* Mg6SiO8 [Fm-3m, cubic]: PBEsol electronic permittivity 3.08, lowest optical vibration at Γ 213 cm⁻¹, highest vibration at Γ, with the longitudinal shift 780 cm⁻¹, mean frequency of the polar vibrations 414 cm⁻¹
* thallium(I) chloride (TlCl) [Pm-3m, cubic]: PBE0 electronic permittivity 4.60, lowest optical vibration at Γ 27 cm⁻¹, highest vibration at Γ, with the longitudinal shift 156 cm⁻¹; vs measured: electronic permittivity = 5.1 (CsCl type, infrared reflectivity oscillator fit)
* Sr2GdCu2NbO8 [I4/mcm, tetragonal]: PBEsol+U, on the structure from r2SCAN+U electronic permittivity 6.50
* CdAl4O7 [C2/c, monoclinic]: r2SCAN0 electronic permittivity 2.68, lowest optical vibration at Γ 96 cm⁻¹, highest vibration at Γ, with the longitudinal shift 1017 cm⁻¹
* Na2Zr(OH)6 [R-3, rhombohedral]: r²SCAN electronic permittivity 2.65
* cryolite-type Na3TiF6: HSE06, on the structure from r2SCAN+U electronic permittivity 1.96
* silver orthoborate (Ag3BO3) [R-3c, rhombohedral]: r²SCAN electronic permittivity 5.00, lowest optical vibration at Γ 34 cm⁻¹, highest vibration at Γ, with the longitudinal shift 1294 cm⁻¹
* SmInS3 [Pnma]: r²SCAN electronic permittivity 8.45
* Ca2Hf7O16 [R-3, rhombohedral]: r²SCAN electronic permittivity 4.23, lowest optical vibration at Γ 97 cm⁻¹, highest vibration at Γ, with the longitudinal shift 799 cm⁻¹, mean frequency of the polar vibrations 244 cm⁻¹, least principal static permittivity 18.3
* ZnScGaO4 [P2/m, monoclinic]: r²SCAN electronic permittivity 4.01, lowest optical vibration at Γ 106 cm⁻¹, highest vibration at Γ, with the longitudinal shift 714 cm⁻¹, mean frequency of the polar vibrations 229 cm⁻¹
* cesium zirconate (Cs2ZrO3) [Cmcm, orthorhombic]: PBE0 electronic permittivity 3.19, lowest optical vibration at Γ 37 cm⁻¹, highest vibration at Γ, with the longitudinal shift 737 cm⁻¹
* HoAgTe2 [P-421m, tetragonal]: HSEsol electronic permittivity 9.56, lowest optical vibration at Γ 43 cm⁻¹, highest vibration at Γ, with the longitudinal shift 172 cm⁻¹
* Cu2MgGeSe4 [I-42m]: r²SCAN electronic permittivity 9.51, lowest optical vibration 60 cm⁻¹, highest vibration at Γ, with the longitudinal shift 303 cm⁻¹, largest principal refractive index 3.24, mean Born charge of Ge 2.61 e
* Al5As3S3 [Cm]: HSEsol electronic permittivity 6.34, lowest optical vibration at Γ 84 cm⁻¹, highest vibration at Γ, with the longitudinal shift 474 cm⁻¹
* Cs3YF6 [I4/mmm, tetragonal]: r2SCAN0 electronic permittivity 1.99, lowest optical vibration at Γ -112 cm⁻¹, highest vibration at Γ, with the longitudinal shift 492 cm⁻¹
* CuAu-ordered In0.5Ga0.5P [P-4m2, tetragonal]: B3LYP electronic permittivity 9.58, lowest optical vibration at Γ 91 cm⁻¹, highest vibration at Γ, with the longitudinal shift 361 cm⁻¹